Crystal	Space group	Functional	B_0 [GPa]	experiment
InGaAlP3	P3m1	DFT (PBEsol)	78	-
YPtSn	F4̄3m	DFT (PBEsol)	104	-
Ga₂In₆SbAs₇	Amm2	PET-OMat-S+D3(BJ) (machine-learned potential)	54	-
cubic barium stannate	Pm3̄m	r2SCAN+D3(BJ)	168	bulk modulus = 146 GPa (cubic, ceramic)
Zn3CdS2SeTe	Cm	Stillinger-Weber (force field)	76	-
Nb₂RuWO₈	P1̄	MACE-MPA-0 (machine-learned potential)	232	-
Ni₆CuIn₅	Pmm2	MACE-MPA-0 (machine-learned potential)	93	-
L10 AgPd	-	DFT (PBEsol)	158	-